DFT results

transition-state theory on r2SCAN+rVV10 run on borosilicate glass with an atomic ratio B:Si = 4:15 (modeled as Si₃₀B₈O₇₂), one HF molecule, at one cell's bottleneck, in a ring of 8 Si, 2 B and 10 O atoms, centred 2.1 Å from the nearest atom of the undisturbed glass, closest contact H to O 1.46 Å (remark: not checked against measurements; the glass is a bond-switching model; may hold only below about 10^3 Pa; uncertain by an order of magnitude or more; a real film may be far more permeable) finished: log10 of that cell's dilute-gas permeability in mol/(m s Pa) at 25 °C = -18.4
transition-state theory on PBE0-D3(BJ) on r2SCAN+rVV10 geometries run on organosilicate glass (SiCOH) with CH3/Si = 1 (Si₂₂C₂₂O₃₃H₆₆ model), one NO molecule (remark: not checked against measurements; the glass is a bond-switching model; the search can miss sites where the gas takes an electron or reacts; uncertain by an order of magnitude or more; a real film may be far more permeable; in some cells the gas only turns or shifts at the saddle, or the barrier is only a lower bound for its path, or a lower path may be missing, or what the saddle joins is unconfirmed, or the top is approximate, as no saddle converged, or one of the path's saddles is unconfirmed, so the barrier may be too low) finished: decadic logarithm of the gas permeability coefficient in mol/(m s Pa), low-concentration limit, 25 °C, median of 5 model cells = -18.7, decadic logarithm of the gas permeability coefficient in mol/(m s Pa), low-concentration limit, 200 °C, median of 5 model cells = -17.2, decadic logarithm of the gas permeability coefficient in mol/(m s Pa), low-concentration limit, 400 °C, median of 5 model cells = -16.4
transition-state theory on r2SCAN+rVV10 run on amorphous phase of Y₂O₃, one N2 molecule (remark: not checked against measurements; a learned potential made the glass; uncertain by an order of magnitude or more; a real film may be far more permeable; in some cells the gas is partly an ion, which semilocal DFT favours, or a lower path may be missing, or one of the path's saddles is unconfirmed, so the barrier may be too low) finished: decadic logarithm of the gas permeability coefficient in mol/(m s Pa), low-concentration limit, 25 °C, median of 5 model cells = -72.7, decadic logarithm of the gas permeability coefficient in mol/(m s Pa), low-concentration limit, 200 °C, median of 5 model cells = -51.7, decadic logarithm of the gas permeability coefficient in mol/(m s Pa), low-concentration limit, 400 °C, median of 5 model cells = -40.9
transition-state theory on r2SCAN+rVV10 run on amorphous phase of TiSi₂O₆, one HCl molecule, at one cell's bottleneck, in a ring of 3 Ti, 3 Si and 6 O atoms, centred 2.05 Å from the nearest atom of the undisturbed glass, closest contact H to O 2.16 Å (remark: not checked against measurements; a learned potential made the glass; may hold only below about 10^5 Pa; for the intact gas, which may also react with the glass; uncertain by an order of magnitude or more; a real film may be far more permeable) finished: log10 of that cell's dilute-gas permeability in mol/(m s Pa) at 25 °C = -42.3
transition-state theory on r2SCAN on r2SCAN+rVV10 geometries run on amorphous phase of MgSiO₃, one H2O molecule (remark: not checked against measurements; a learned potential made the glass; for the intact gas, which may also react with the glass; uncertain by an order of magnitude or more; a real film may be far more permeable; in some cells a lower path may be missing, or one of the path's saddles is unconfirmed, so the barrier may be too low, or the gas reacts beyond the saddle, or the top is approximate, as no saddle converged) finished: decadic logarithm of the gas permeability coefficient in mol/(m s Pa), low-concentration limit, 200 °C, median of 5 model cells = -32.2, decadic logarithm of the gas permeability coefficient in mol/(m s Pa), low-concentration limit, 400 °C, median of 5 model cells = -27.3, decadic logarithm of the gas permeability coefficient in mol/(m s Pa), low-concentration limit, 900 °C, median of 5 model cells = -22.2
transition-state theory on r2SCAN+rVV10 run on a-SiOₓ (x = 1.75, Si₄₀O₇₀ model), one HF molecule, at one cell's bottleneck, in a ring of 10 Si and 9 O atoms, centred 1.97 Å from the nearest atom of the undisturbed glass, closest contact H to O 1.49 Å (remark: not checked against measurements; the glass is a bond-switching model; uncertain by an order of magnitude or more; a real film may be far more permeable) finished: log10 of that cell's dilute-gas permeability in mol/(m s Pa) at 200 °C = -16.5, log10 of that cell's dilute-gas permeability in mol/(m s Pa) at 400 °C = -16.1, log10 of that cell's dilute-gas permeability in mol/(m s Pa) at 900 °C = -15.6
transition-state theory on r2SCAN on r2SCAN+rVV10 geometries run on amorphous phase of GeSe₂, one H2O molecule (remark: not checked against measurements; a learned potential made the glass; may hold only below about 10^3 Pa; uncertain by an order of magnitude or more; a real film may be far more permeable; in some cells a lower path may be missing, or the top is approximate, as no saddle converged, or one of the path's saddles is unconfirmed, so the barrier may be too low) finished: decadic logarithm of the gas permeability coefficient in mol/(m s Pa), low-concentration limit, 25 °C, median of 5 model cells = -19.2
transition-state theory on r2SCAN+rVV10 run on amorphous phase of ZnSnO₃, one H2O molecule (remark: not checked against measurements; a learned potential made the glass; for the intact gas, which may also react with the glass; may be too low, as a cell with no path isn't counted; uncertain by an order of magnitude or more; a real film may be far more permeable) finished: base-10 log of the permeability in mol/(m s Pa) at 200 °C in the dilute-gas limit, median over one simulation cell = -43.9, base-10 log of the permeability in mol/(m s Pa) at 400 °C in the dilute-gas limit, median over one simulation cell = -35.8